Simulation summary

Task: estimate the PBE+U result for trigonal AlGaCu2O4 (P-3m1).
Answer: volume 10.9 Å³ per atom